Q: What does r2SCAN give for Ir2Ni [Cmcm, No. 63]?
A: The iridium electric field gradient (Vzz) is 4.39 ×10²¹ V/m² and the ηQ(Ir) is 0.77.